Calculations on fluorite-type PtSn₂ with MS2 yield an average DOS within approximately ±0.2 eV of the Fermi level of 0.329 states/eV per atom.

Calculations on a sheet of Ge2PBr (+1% biaxial strain in its plane) with PET-OMAD-S (machine-learned potential) (remark: without LO-TO splitting) yield an ω_max(Γ) of 365 cm⁻¹.